DFT results

Formula; Symmetry; Case; Theory; Result
Cu2YMg; Fm-3m; -; HSE06 hybrid DFT; electronic DOS in a window of about ±0.4 eV centered on the Fermi energy 0.595 states/eV per atom
Al3CuRu2; P4/nmm; -; r2SCAN meta-GGA; electronic DOS in a window of about ±0.4 eV centered on the Fermi energy 0.306 states/eV per atom
In5FeY; Pmmm; -; DFT (PBEsol); "electronic DOS in a window of about ±0.4 eV centered on the Fermi energy 0.468 states/eV per atom; largest atomic spin magnetic moment 1.820 μB"
Al7Ti8Ge; Fmmm; middle dopant pair; SOGGA; electronic DOS in a window of about ±0.4 eV centered on the Fermi energy 0.848 states/eV per atom